First-principles data

[rev-vdW-DF2] NbCl3 adsorbed on Si-terminated NbSi2(10-12) (remark: the surface itself rearranges): smallest bond length between Nb of the adsorbate and Si of the surface = 2.59 Å, shortest bond from adsorbate Nb to surface Nb = 2.98 Å, smallest bond length between Cl of the adsorbate and Nb of the surface = 2.57 Å, max. Nb-Cl bond length (adsorbate) = 2.50 Å
[HSE] titanium tin carbide MAX phase in P63/mmc, after r2SCAN structural relaxation: ⟨vF⟩ = 6.92 ×10⁵ m/s
[ωB97M-V//r²SCAN+rVV10] RuCp2 adsorbed on Si(111), with one CH3 on each top Si atom, intact molecule, surface coverage 0.87 nm^-2 (remark: not checked against measurements): Ead (negative values indicate attraction to the surface) = -0.45 eV
[HSE06 on r²SCAN geometries] amorphous-phase InGaZnO4, O atom (bonded to 3 In and 1 Ga; 3.78 Å from the defect) at interstitial H (charge +1; as a hydroxyl; nearest metals Ga at 2.4 Å, Ga at 2.5 Å, Zn at 2.7 Å, Ga at 3.0 Å and Ga at 3.1 Å) (remark: such values missed their lab check; a learned potential made the glass): C_Q(¹⁷O) = -2.23 MHz
[binary-encounter-Bethe (BEB) theory on Hartree-Fock orbitals with an ωB97M-V threshold] gaseous BeI2, name: beryllium diiodide (remark: not checked against measurements): total electron-impact ionization cross section Q_ion(10 eV) = 0.0489 Å², total electron-impact ionization cross section Q_ion(12 eV) = 1.23 Å², total electron-impact ionization cross section Q_ion(15 eV) = 3.79 Å², total electron-impact ionization cross section Q_ion(20 eV) = 7.13 Å², total electron-impact ionization cross section Q_ion(30 eV) = 10.6 Å², total electron-impact ionization cross section Q_ion(50 eV) = 12.3 Å²
[GGA-PBEsol] LiPt in P-6m2 (remark: not checked against measurements): electron-phonon coupling constant λ = 0.199, transport electron-phonon coupling constant λtr along a = 0.205, transport electron-phonon coupling strength λtr for current along c = 0.126, logarithmically averaged phonon energy ħω_log = 15.9 meV
[HSE06-D3(BJ)//r²SCAN+rVV10 with a ωB97M-V cluster correction] α-cristobalite SiO2(101) surface with a coverage of 4.9 F/nm², etch step (*O)2SiF2 + CH3F(g) → (*O)SiF3 + *OCH3 (CH3F breaking the Si-O back bond; once the site has reacted with 1 HF), periodic slab with a lateral area of 1.63 nm² (remark: r2SCAN+rVV10 missed its lab check on barriers): activation barrier relative to the adsorbed reactants = 2.75 eV, TS energy relative to isolated reactants = 2.49 eV, reverse barrier = 2.76 eV, overall energy barrier (largest rise from any state to a later one) = 2.75 eV
[rev-vdW-DF2] Cu(acac)2 adsorbed on Al-terminated θ-CuAl2(001) precovered with 5.5 C2H5 per nm², 1.83 nm² cell, acac: acetylacetonate (remark: this method missed its lab check on clean surfaces; the surface itself rearranges; it may split as it lands): adsorption energy, with more negative values meaning stronger binding = -0.82 eV
[HSE06 ΔSCF] nitrided SiO2 on the 4H-SiC{0001} faces, O atom (bonded to 2 Si at 1.63 to 1.64 Å with an angle of 155°; 2.6 Å from the defect's centre; 5.4 Å into the amorphous SiO2 from the interface at the Si face (0001) of 4H-SiC) at an O vacancy (charge 0; 4.6 Å into the amorphous SiO2 from the interface at the Si face (0001) of 4H-SiC) in a stack (remark: atoms' shifts narrowly missed their lab check; one small model of the interface): O 1s core-level shift relative to the same atom in the defect-free structure = -0.29 eV
[harmonic transition-state theory on RPBE//rev-vdW-DF2] reaction AlH2* + CuCl* → AlH2Cl* + Cu* on Cu(111) (remark: the saddle is only one stage's, and another may be higher; a lower minimum lies just before the saddle; DFT didn't follow the whole path): common logarithm of the rate constant of the forward reaction in s⁻¹ per site, at 200 °C and unit coverages = 13.0, common logarithm of the rate constant of the forward reaction in s⁻¹ per site, at 300 °C and unit coverages = 13.1, common logarithm of the rate constant of the forward reaction in s⁻¹ per site, at 400 °C and unit coverages = 13.1
[optB88-vdW//rev-vdW-DF2] dissociation of adsorbed HI into adsorbed H and I on the Ru/Si-terminated (110) surface of CsCl-type RuSi (remark: not checked against measurements): ΔE of reaction with adsorbates at infinite separation = -1.24 eV
[rev-vdW-DF2] SiH3SiH2SiH2 adsorbed on Si-terminated CoSi2(111) (remark: this method missed its lab check; a pose with a barely broken bond is lower; some starts fell apart, so it may be short-lived): formation energy (reference species: SiH4(g), H2(g)) = -1.04 eV
[GGA-PBEsol] Sc-doped zinc-blende AlN (50% of cations replaced), cell and ions relaxed to zero stress, single Al24Sc24N48 SQS cell (remark: not checked against measurements): energy relative to the wurtzite-type (B4) structure = 162.6 meV per formula unit
[PBEsol on r²SCAN+rVV10 geometries] rutile TiO2 with 1 Mg substituting for Ti and 1 Mg interstitial per 8 formula units, lowest-energy arrangement identified, zero stress, space group P1, ideal rutile cell setting with a ≤ b (remark: not checked against measurements): mean Born effective charge Z*aa of Ti = 4.96 e, average Ti Born charge Z* parallel to b = 4.91 e, mean titanium Born dynamical charge along c = 6.34 e, mean Born effective charge Z*aa of Mg = 2.51 e, average Mg Born charge Z* parallel to b = 2.14 e, mean magnesium Born dynamical charge along c = 2.31 e
[r²SCAN on r²SCAN+rVV10 geometries] bare W(110), N atom (in C6H18N3Ti; bonded to 2 C and Ti) of the adsorbed product of the step Ti(NMe2)4 → Ti(NMe2)3* + NMe2*, coverage 0.88 per nm² (remark: the product may have lower forms): initial-state Bader charge of N (no core hole) = -1.24 e, final-state Bader charge of N, including the core-hole charge = -1.18 e, adsorbate Bader electron gain in the core-hole state (overstates charge transfer) = 0.75
[scalar-relativistic MP2] pair of neutral Sn and Bi atoms in vacuum, lowest electronic state found, head-on collision, vs. center-of-mass energy (remark: not checked against measurements; lacks spin-orbit coupling, which matters here): minimum internuclear distance at a collision energy of 1 eV = 2.084 Å, minimum internuclear distance at a collision energy of 3 eV = 1.990 Å, minimum internuclear distance at a collision energy of 10 eV = 1.804 Å, minimum internuclear distance at a collision energy of 30 eV = 1.572 Å, minimum internuclear distance at a collision energy of 100 eV = 1.293 Å
[one-shot HSE06 on r²SCAN+rVV10 orbitals and geometries] unsupported 8-cation-layer Hf0.5Zr0.5O2 (010) slab cleaved from the antipolar Pbca phase, indexed with a = 10.0 Å, b = 5.2 Å, c = 5.1 Å, alternating Hf/Zr layers, no adsorbates (remark: not checked against measurements; the k-mesh can miss a band edge): IE (higher-E_vac face) = 9.08 eV, ionization energy of the surface with the lower vacuum level = 8.10 eV, electron affinity (EA) at the higher-vacuum-level face = 4.42 eV, electron affinity Eea of the termination with the lower vacuum energy = 3.45 eV, theoretical band gap (counting any surface states) = 4.66 eV
[r²SCAN] InGaZnO4 (R3m) with Si on 11.1% of the In sites (1.4×10²¹ cm⁻³), crystal with Ga and Zn in separate layers, periodic array of neutral dopants, at the undoped r2SCAN lattice, no spin-orbit coupling (remark: the same calculation in HSE06 missed its lab check): theoretical doping-induced change in the separation of the host-like conduction and valence band edges = -0.136 eV
[transition-state theory with Eckart tunneling on ωB97M-V//ωB97X-D3(BJ)] the gas-phase protolysis Zn(CH3)2 + HI → Zn(CH3)I + CH4 (remark: this method missed its lab check on rates): log₁₀ of the rate coefficient in cm³ molecule⁻¹ s⁻¹ at 100 °C in the high-pressure limit = -17.9, log₁₀ of the rate coefficient in cm³ molecule⁻¹ s⁻¹ at 200 °C in the high-pressure limit = -16.8, log₁₀ of the rate coefficient in cm³ molecule⁻¹ s⁻¹ at 300 °C in the high-pressure limit = -16.0, log₁₀ of the rate coefficient in cm³ molecule⁻¹ s⁻¹ at 400 °C in the high-pressure limit = -15.4
[r²SCAN+rVV10//rev-vdW-DF2] acac adsorbed on Si-terminated PtSi(011) (axes b < a < c), acac: acetylacetonate (remark: the same calculation in rev-vdW-DF2 missed its lab check): formation energy referenced to gas-phase CH4, H2O and H2 = 3.69 eV
[a collision-limit estimate on ωB97M(2)//PBE0-D3(BJ)] the gas-phase reaction Sc(vinyl)3 → Sc(vinyl)2 + vinyl (remark: not checked against measurements): upper bound on log10(k∞/s⁻¹) at 200 °C = -20.7, upper bound on log10(k∞/s⁻¹) at 300 °C = -13.8, upper bound on log10(k∞/s⁻¹) at 400 °C = -9.0
[r²SCAN on r²SCAN+rVV10 geometries] (0001) surface of ruthenium with every fcc hollow occupied by one hydrogen atom, surface Ru atom (bonded to 4 H and 9 Ru; 0.1 Å above the adsorbate-free surface's top heavy atom) beside intact adsorbed O2, adsorbed at a surface density of 0.99 × 10¹⁴ per cm² (remark: at best metastable, as a reacted form is lower; a bond of the surface opens): initial-state Bader charge of Ru (no core hole) = 0.18 e, final-state Bader charge of Ru, including the core-hole charge = -0.17 e
[r²SCAN+rVV10 + transition-state theory with a kT/h prefactor] a regular Hf-O bond near the interface of orthorhombic Hf0.5Zr0.5O2(100) on amorphous SiO2, 0.2 Å into the orthorhombic Hf0.5Zr0.5O2 from interface 1, total charge 0, reaction: Hf-O + H2 → Hf-H + H-O (remark: one path at one site in one model; not checked against measurements): log10(kf/s⁻¹) with zero-point energy correction at 125 °C = -19.4, log10(kf/s⁻¹) with zero-point energy correction at 400 °C = -6.0, log10(k_rev/s⁻¹) with zero-point energy correction at 125 °C = -10.3, log10(k_rev/s⁻¹) with zero-point energy correction at 400 °C = -0.6
[optB88-vdW//rev-vdW-DF2] CH3C(CH2)CH3* → CH3C(CH)CH3* + H* on Rh(111) (remark: not checked against measurements): ΔE of reaction with adsorbates at infinite separation = -0.06 eV